a-In-Ga-O (cation ratio In:Ga = 1:2), O atom (bonded to 1 In and 2 Ga; 2.25 Å from the defect) at interstitial H (charge +1; as a hydroxyl; nearest metals Ga at 2.4 Å, Ga at 2.5 Å, In at 3.0 Å, Ga at 3.2 Å and Ga at 3.3 Å) by r2SCAN (remark: such values missed their lab check; a learned potential made the glass; includes a lasting rearrangement of the glass) → quadrupole coupling C_Q of ¹⁷O 6.20 MHz, field-gradient asymmetry η 0.34
amorphous In-Zn oxide (In:Zn = 1:2), O atom (bonded to 1 In and 3 Zn; 3.08 Å from the defect) at an O vacancy holding one H (charge -1; as H on metal; the missing O was bonded to 3 In and 1 Zn; nearest metals In at 2.2 Å, In at 2.2 Å, Zn at 2.3 Å, In at 2.3 Å and In at 3.1 Å) by LAK on r2SCAN geometries (remark: such values missed their lab check; a learned potential made the glass; it may ionize in a larger cell; metals trap two of the electrons, and in HSE06 such forms are almost never as stable as charge +1) → quadrupole coupling C_Q of ¹⁷O -2.25 MHz
amorphous In-Ga-Zn oxide (In:Ga:Zn = 1:4:1), O atom (bonded to 2 Ga and 2 Zn; 2.94 Å from the defect) at interstitial H (charge +1; as a hydroxyl; nearest metals Zn at 2.4 Å, In at 2.7 Å, In at 2.8 Å, Zn at 2.9 Å and Ga at 3.2 Å) by HSE06 on r2SCAN geometries (remark: such values missed their lab check; a learned potential made the glass) → quadrupole coupling C_Q of ¹⁷O -3.60 MHz
amorphous Ga-Zn oxide (Ga:Zn = 2:1), O atom (bonded to 3 Ga; 2.96 Å from the defect) at interstitial H (charge -1; as a hydroxyl; nearest metals Ga at 2.3 Å, Zn at 2.5 Å, Ga at 2.7 Å, Zn at 2.8 Å and Ga at 2.9 Å) by r2SCAN (remark: such values missed their lab check; a learned potential made the glass; metals trap two of the electrons) → quadrupole coupling C_Q of ¹⁷O 5.63 MHz, field-gradient asymmetry η 0.25
a-In-Zn-O (cation ratio In:Zn = 1:1), O atom (bonded to 4 In at 2.21 to 2.30 Å), quenched structure 5, no defects by HSE06 on r2SCAN geometries (remark: such values missed their lab check; a learned potential made the glass) → quadrupole coupling C_Q of ¹⁷O -2.03 MHz
amorphous mixed oxide of indium, gallium and zinc in the atomic proportions 10:1:1, O atom (bonded to 4 In; 3.15 Å from the defect) at an O vacancy (charge 0; the missing O was bonded to 4 In; nearest metals In at 1.4 Å, In at 2.1 Å, In at 2.2 Å, In at 2.5 Å and In at 3.8 Å) by HSE06 on r2SCAN geometries (remark: such values missed their lab check; a learned potential made the glass; it may ionize in a larger cell) → quadrupole coupling C_Q of ¹⁷O -1.94 MHz
a-Ga-Zn-O (cation ratio Ga:Zn = 1:2), O atom (of a hydroxyl; neighbours Zn at 2.00 Å (which has 5 O), Zn at 2.03 Å (4 O); H at 0.974 Å; 0.97 Å from the defect) at interstitial H (charge -1; as a hydroxyl; nearest metals Zn at 2.4 Å, Zn at 2.4 Å, Zn at 2.7 Å, Zn at 2.9 Å and Ga at 3.3 Å) by HSE06 on r2SCAN geometries (remark: such values missed their lab check; a learned potential made the glass; metals trap two of the electrons, and in HSE06 such forms are almost never as stable as charge +1; includes a lasting rearrangement of the glass) → quadrupole coupling C_Q of ¹⁷O 7.35 MHz, field-gradient asymmetry η 0.62
amorphous mixed oxide of indium, gallium and zinc in the atomic proportions 2:1:3, O atom (bonded to 3 In and 1 Zn; 2.77 Å from the defect) at an O vacancy (charge 0; the missing O was bonded to 2 In and 2 Zn; nearest metals Zn at 1.4 Å, In at 1.8 Å, Zn at 1.9 Å, In at 2.5 Å and In at 3.5 Å) by LAK on r2SCAN geometries (remark: such values missed their lab check; a learned potential made the glass) → quadrupole coupling C_Q of ¹⁷O 2.92 MHz